Calculated properties

crystal; space group; case; method; theoretical lowest direct bandgap [eV]; expt.
OOsSn; Pmn21; ε_biax = -1.2% in the (001) plane; DFT (r2SCAN); 0.531; -
51R-carborundum; R3m; ε_biax = -1% in the (0001) plane; GFN1-xTB (tight binding); 3.009; unstrained SiC (cubic, F-43m): smallest direct gap = 6.0 eV (300 K)
PbZrO3; Pm-3m; on the lattice of PbTiO3; PBE+U; 2.444; -
O6Si2Sn; C2; in the unit cell of GeSi2O6; r²SCAN0; 6.494; -